Simulation summary

## silicon, Co_Si, charge -1, spin 1, about Cs symmetry, nucleus: Si with 1 Co at 2.31 Å and 3 Si at 2.34 to 2.35 Å, 2.31 Å from the atom with the most spin
HSE results
remark: the isotropic part lacks core polarization
²⁹Si A-tensor principal component of least magnitude: -8.80 MHz
intermediate-magnitude principal value of the ²⁹Si hyperfine tensor: -9.53 MHz
²⁹Si A-tensor eigenvalue of greatest magnitude: -16.1 MHz